diamond(100)-(2×1), with one H on each dimer atom, etch step (*C)2(*CH)CH + H2O(g) → (*C)2(*CH)C(OH) + H2(g) (H2O replacing H), 1.01 nm² supercell
functional: HSE06-D3(BJ)//r2SCAN+rVV10
remark: not checked against measurements
adsorption energy before reaction (negative if bound): -0.11 eV
reaction energy (from the separated reactants to the separated products): 0.91 eV
reaction energy (from the separated reactants to the adsorbed products, before desorption): 0.84 eV
desorption energy of the gaseous product: 0.07 eV

hydroxylated α-Al2O3 (0001) with a bridging OH density of 15.3 nm⁻², reaction O-Al(iBu)2* + H2O → O-Al(iBu)(OH)* + isobutane (co-reactant's ligand exchange; following O-H* + Al(iBu)3 → O-Al(iBu)2* + isobutane; the grafted Al is bonded to one O and one OH of the surface), 1.37 nm² surface cell
functional: rev-vdW-DF2//r2SCAN+rVV10
remark: not checked against measurements
adsorption energy before reaction (negative if bound): -0.68 eV
reaction energy (from the separated reactants to the separated products): -1.69 eV
reaction energy (from the separated reactants to the adsorbed products, before desorption): -2.08 eV
desorption energy of the gaseous product: 0.39 eV

clean Si(111)-(2×2) with adatoms, reaction GeH3C4H9(g) → GeH2C4H9* + H* (dissociative adsorption; GeH2C4H9 goes to the Si adatom and H to the Si rest atom) at an adatom and the nearest rest atom (bare Si and bare Si), surface cell area 1.54 nm²
functional: HSE06-D3(BJ)//r2SCAN+rVV10
remark: not checked against measurements
adsorption energy before reaction (negative if bound): -0.70 eV
reaction energy (from the separated reactants to the product): -2.43 eV

H-covered AlN(000-1) surface, reaction Zn(C2H5)2(g) + H* → ZnC2H5* + C2H6(g) (exchange with a surface group; the molecule's C atom bonds to the surface group's H atom, and the rest of the molecule stays on the surface) at a surface N atom, three-quarter H coverage of the outermost atoms, 1.00 nm² cell
functional: rev-vdW-DF2//r2SCAN+rVV10
remark: not checked against measurements
adsorption energy before reaction (negative if bound): -1.00 eV
reaction energy (from the separated reactants to the separated products): -0.86 eV
reaction energy (from the separated reactants to the adsorbed products, before desorption): -1.11 eV
desorption energy of the gaseous product: 0.24 eV

otherwise clean GaAs(001)-c(4×4)α, reaction AsH3(g) + Cl* → AsH2* + HCl(g) (exchange with a surface group; the molecule's H atom bonds to the surface group's Cl atom, and the rest of the molecule stays on the surface) at a surface Ga atom, a neighbouring As bears H, the dimer is the middle one of its block, 1.28 nm² cell
functional: RPBE//r2SCAN+rVV10
remark: not checked against measurements
adsorption energy before reaction (negative if bound): -0.14 eV
reaction energy (from the separated reactants to the separated products): 0.46 eV
reaction energy (from the separated reactants to the adsorbed products, before desorption): 1.05 eV

Cl/Ge(001)-(2×1), Cl-covered everywhere but the reaction site, reaction SnH4(g) → SnH3* + H* (dissociative adsorption) at the two atoms of one dimer (bare Ge and bare Ge), surface cell area 2.56 nm²
functional: rev-vdW-DF2//r2SCAN+rVV10
remark: not checked against measurements
adsorption energy before reaction (negative if bound): -0.79 eV
reaction energy (from the separated reactants to the product): -1.70 eV

α-cristobalite SiO2(101) with 4.9 single silanols per nm², reaction Ga-O-H* + SiMe3(NMe2) → Ga-O-SiMe3* + HNMe2 (next cycle's ligand exchange; following O-H* + GaMe3 → O-GaMe2* + CH4 and then O-GaMe2* + H2O → O-GaMe(OH)* + CH4 and then O-GaMe(OH)* + H2O → O-Ga(OH)2* + CH4; the grafted Ga is bonded to one O and one OH of the surface), 1.63 nm² cell
functional: rev-vdW-DF2//r2SCAN+rVV10
remark: not checked against measurements; includes a rearrangement of the surface; the starting surface has a lower form
adsorption energy before reaction (negative if bound): -1.33 eV

clean In2O3(111) slab with the bixbyite structure, ligand transfer O* + SOF2 → O-SOF* + F*, which hands F to a top In atom (originally bonded to 5 O), surface unit cell of 1.78 nm²
functional: ωB97M-V//r2SCAN+rVV10
remark: not checked against measurements; a ligand has nearly transferred in the adsorbed state
adsorption energy before reaction (negative if bound): -1.14 eV

amorphous Ta2O5 with 4.7 OH per nm², reaction O-AlEt2* + H2O → O-AlEt(OH)* + C2H6 (co-reactant's ligand exchange; following O-H* + AlEt3 → O-AlEt2* + C2H6; the grafted Al is bonded to one O and one OH of the surface), 1.27 nm² cell
functional: RPBE//r2SCAN+rVV10
remark: not checked against measurements; one patch of a glass that a learned potential made
adsorption energy before reaction (negative if bound): -0.23 eV
reaction energy (from the separated reactants to the separated products): -1.64 eV
reaction energy (from the separated reactants to the adsorbed products, before desorption): -1.38 eV
desorption energy of the gaseous product: -0.26 eV

fluorine-terminated m-HfO2(-111) with a F surface density of 18.3 nm⁻², ligand transfer F* + SiCl(CH3)3 → Cl* + SiF(CH3)3, which hands Cl to a top Hf atom (originally bonded to 5 F and 3 O), surface unit cell of 1.31 nm²
functional: HSE06-D3(BJ)//r2SCAN+rVV10
remark: not checked against measurements; the starting site has a lower form; the surface is metastable, as it has a lower form
adsorption energy before reaction (negative if bound): -0.74 eV
reaction energy (from the separated reactants to the separated products, in the surface's lowest form found): -0.02 eV

bare Al(111) surface, reaction CoCp2 → Co(C5H5)* + C5H5* (dissociative adsorption), surface cell area 1.10 nm²
functional: r2SCAN+rVV10
remark: not checked against measurements
adsorption energy before reaction (negative if bound): -0.74 eV
reaction energy (from the separated reactants to the product): -1.28 eV
reaction energy (from the separated reactants to the product, at the best site found): -1.99 eV

clean GaN(10-10), reaction CBr4(g) → CBr3* + Br* (dissociative adsorption; CBr3 goes to the Ga atom and Br to the N atom) at two bonded surface atoms (bare Ga and bare N), 1.32 nm² cell
functional: ωB97M-V//r2SCAN+rVV10
remark: not checked against measurements
adsorption energy before reaction (negative if bound): -0.99 eV
reaction energy (from the separated reactants to the product): -1.72 eV